Formula, Space group, System, Functional, Remark, Result
Mg2MnO3, "C2/m, No. 12", "Li_Mg, 1-in-8 replacement", r2SCAN, -, unit cell dimension a 5.192 Å; lattice parameter b 3.027 Å; cell length c 7.397 Å; avg. dopant–NN distance (6 neighbors) 2.205 Å; volume change per atom -1.223 %
Rh2PdZn3, "P4/mmm, No. 123", "(1 1 0) surface, 8.4 Å thin film", PET-MAD-S 1.6 (machine-learned potential), -, surface energy σ 1.68 J m⁻²
Mg2CdZnTe4, "R3m, No. 160", "(11-20) surface, 6.7 Å thin film", HSE06, -, ionisation energy 5.97 eV
NiRhF6, "P312, No. 149", -, HSE06, doubtful: it includes the strain energy of another functional's geometry, formation energy from the elements -1.92 eV/atom